Formula & Case & Theory & Remark & Ionization energy [eV] \\
\hline
HfSTe & sheet & r2SCAN & doubtful & 5.72 \\
CdSc$_{2}$Se$_{4}$ & two-dimensional (2D) nanosheet, in the MgSc$_{2}$Se$_{4}$ lattice & PBE & - & 5.50 \\
HfS2 & sheet & r2SCAN & - & 6.73 \\
BiSbTe$_{3}$ & two-dimensional (2D) nanosheet, under an in-plane biaxial strain of +3% & HSE06@PBE & doubtful & 5.42 \\
Ge2TeSe & sheet, +2% uniaxial strain along a shortest lattice vector, other dimensions held & rSCAN & doubtful & 4.73 \\
Cl$_{4}$HgMg & two-dimensional (2D) nanosheet & PBE & - & 7.55 \\
GaSe & two-dimensional (2D) nanosheet, under an in-plane biaxial strain of -0.8% & PBE0@PBE & - & 6.74 \\
PdTe$_{2}$ & two-dimensional (2D) nanosheet & HSE06@PBE & - & 5.66 \\
BiMnSbTe$_{4}$ & two-dimensional (2D) nanosheet, under an in-plane biaxial strain of +3.6% & HSE06 & - & 5.27 \\
Se$_{2}$W & two-dimensional (2D) nanosheet & rev-vdW-DF2 & - & 5.23 \\
PbSe & two-dimensional (2D) nanosheet, under an in-plane biaxial strain of +1% & PBEsol & - & 4.52 \\
GeI$_{2}$LaY & two-dimensional (2D) nanosheet, under an in-plane biaxial strain of -0.75% & PBE & doubtful & 4.81 \\
Ge$_{2}$SSe & two-dimensional (2D) nanosheet & LAK & doubtful & 4.25 \\
Sb$_{2}$SeTe$_{2}$ & two-dimensional (2D) nanosheet, under an in-plane biaxial strain of +0.75% & r2SCAN & doubtful & 5.67 \\
CdF$_{2}$ & two-dimensional (2D) nanosheet, under an in-plane biaxial strain of +1% & HSE06 & - & 10.23 \\
GaIn$_{3}$Se$_{4}$ & two-dimensional (2D) nanosheet & PBEsol & - & 5.95 \\
CrCl3 & sheet & PBEsol & - & 6.47 \\
CuF$_{2}$ & two-dimensional (2D) nanosheet, in the AgF$_{2}$ lattice & rSCAN & - & 7.88 \\
Cl$_{2}$Co & two-dimensional (2D) nanosheet, uniaxial Δa/a$_{0}$ = +4%, with a the shortest lattice vector & r2SCAN & - & 7.02 \\
OPb & two-dimensional (2D) nanosheet & PBE & - & 4.48 \\
AlN & two-dimensional (2D) nanosheet & PBEsol & - & 5.41 \\
WSSe & sheet & r2SCAN & doubtful & 5.98 \\
BiSb$_{3}$Se$_{6}$ & two-dimensional (2D) nanosheet & r2SCAN+rVV10 & - & 5.79 \\
Bi$_{3}$SbTe$_{6}$ & two-dimensional (2D) nanosheet & SCAN & - & 5.41 \\
C$_{2}$NbSb & two-dimensional (2D) nanosheet, ΔL/L$_{0}$ = +2.4% along the in-plane direction orthogonal to a shortest lattice vector, other dimensions clamped & PBE & doubtful & 5.80 \\
WMoS4 & sheet & r2SCAN & - & 5.97 \\
H$_{2}$MgO$_{2}$ & two-dimensional (2D) nanosheet & PBEsol & - & 4.47 \\
PbP & sheet & PBEsol & - & 5.35 \\
MoSeTe & sheet & rSCAN & doubtful & 5.01 \\
I$_{2}$Mg & two-dimensional (2D) nanosheet & r2SCAN+rVV10 & - & 6.69 \\
HfS$_{4}$Sn & two-dimensional (2D) nanosheet, in the TiSnS$_{4}$ lattice & PBE & - & 6.36 \\
Bi$_{2}$GeSeTe$_{3}$ & two-dimensional (2D) nanosheet & rSCAN & doubtful & 5.34 \\